Simulation summary

- Mg$_{6}$SbPN$_{2}$ (Fm$\bar{3}$m, #225): r²SCAN heat of formation -0.80 eV per atom
- CaPdGa$_{3}$ (Cmcm, #63): r²SCAN electron-phonon resistivity at 300 K 21.0 micro-ohm cm